Computed values

According to r²SCANh, SnCdK<sub>2</sub>I<sub>6</sub> [R3] (+2% (0001) biaxial strain, out-of-plane dimension fixed) has a computed band gap of 2.1 eV.

According to GGA-PBEsol, Cd4ZnS5 [I-4m2] (-2.4% biaxial strain in the (001) plane, other dimensions held) has a computed band gap of 1.2 eV.